DFT results

According to PET-OMat-S (machine-learned potential), intermetallic RuCo2Ni in No. 8 (under biaxial strain of +3% in the (010) plane) has a strain energy per atom of 22.04 meV per atom and an avg. in-plane stress (+ = tension) of 9.881 GPa. According to r²SCAN, A15 V3Au in Pm-3n (+2% uniaxial strain along [110], other dimensions held) (remark: doubtful) has a strain energy per atom of 5.031 meV per atom. At the DFT-LDA level, the indium antimonide InSb (under biaxial strain of +0.8% in the (110) plane) shows a strain energy per atom of 1.047 meV per atom and an avg. in-plane stress (+ = tension) of 0.685 GPa. According to PET-OMat-S (machine-learned potential), the cerium cobalt antimonide CeCoSb2 in No. 129 (under biaxial strain of -0.8% in the (110) plane) has a strain energy per atom of 1.515 meV per atom and an avg. in-plane stress (+ = tension) of -1.323 GPa. At the SG4 level, MgPbSn2Se4 in P2/m (+3.6% shear strain between [100] and [010]) shows a strain energy per atom of 2.879 meV per atom and a stress in shear of 1.019 GPa. At the SevenNet-0 (machine-learned potential) level, the cesium platinum oxide Cs4PtO4 in No. 12 (+3% biaxial strain in (001), no Poisson relaxation) shows a strain energy per atom of 8.177 meV per atom and an avg. in-plane stress (+ = tension) of 1.491 GPa. According to PET-MAD-S 1.6+D3(BJ) (machine-learned potential), the sodium gallium chromium oxide NaGaCr2O8 in No. 12 (+3.6% biaxial strain in (100), no Poisson relaxation) has a strain energy per atom of 13.69 meV per atom and an avg. in-plane stress (+ = tension) of 4.284 GPa. According to PET-OMAD-S+D3(BJ) (machine-learned potential), a 2D slab of Pt3S2Te2Se2 (strained +1% along both in-plane axes) has a strain energy per atom of 1.620 meV per atom and a mean in-plane 2D stress (positive = tensile) of 0.663 N/m. According to GFN1-xTB (tight binding), delta′-Ti2N (+1.2% [001] uniaxial strain) has a strain energy per atom of 0.835 meV per atom and a uniaxial normal stress (compression negative) of 1.483 GPa. According to EAM (force field), intermetallic W5Mo7 in No. 10 (under biaxial strain of +1% in the (001) plane) has a strain energy per atom of 4.852 meV per atom and an avg. in-plane stress (+ = tension) of 4.870 GPa. At the EAM (force field) level, intermetallic Fe3PtPdNi7 in No. 47 (+3.6% shear deformation between [010] and [001]) shows a strain energy per atom of 4.964 meV per atom and a stress in shear of 3.796 GPa. According to GFN1-xTB (tight binding), ordered Sn0.5Si0.375Ge0.125 in No. 156 (under biaxial strain of -1.5% in the (0001) plane) has a strain energy per atom of 4.496 meV per atom and an avg. in-plane stress (+ = tension) of -1.752 GPa.